DFT results

The band of the rock of CH3 bonded to Si (mixed with the antisymmetric Si-C stretch of CH3 bonded to Si; the 3rd highest in wavenumber of 3 such; 2 modes per cell) at the reacting site after the step SiMe3(NMe2) → SiMe3* + NMe2* on bare α-quartz SiO2(0001), closed by siloxane bridges (1.4 nm² cell) was studied in r2SCAN+rVV10 (remark: the product may have lower forms), where its proportion of the band due to the named motion equals 74 %.